First-principles data

HSE06 predicts that Tc on C's site in C (Fd-3m) (charge +1, spin 1, about Td symmetry, nucleus: C with 4 C at 1.51 to 1.56 Å, 2.58 Å from the atom with the most spin, mean of 12 alike) has a ¹³C hyperfine tensor eigenvalue with the smallest absolute value of 14.5 MHz, a ¹³C hyperfine tensor eigenvalue with the second-largest absolute value of 14.5 MHz, a principal ¹³C hyperfine coupling constant of largest magnitude of 20.5 MHz and a core-polarization contribution to the ¹³C isotropic hyperfine coupling constant of -1.19 MHz.
HSE06 predicts that a Ti_Si-Be_Si pair in 4H-silicon carbide (4H polytype, charge -1, spin 1/2, on the hexagonal site of Si and the quasi-cubic site of Si, about C1 symmetry, nucleus: C with 4 Si at 1.88 to 1.90 Å, 2.96 Å from the atom with the most spin) has a ¹³C hyperfine tensor eigenvalue with the smallest absolute value of 7.92 MHz, a ¹³C hyperfine tensor eigenvalue with the second-largest absolute value of 8.17 MHz, a principal ¹³C hyperfine coupling constant of largest magnitude of 21.7 MHz and a core-polarization contribution to the ¹³C isotropic hyperfine coupling constant of -4.76 MHz.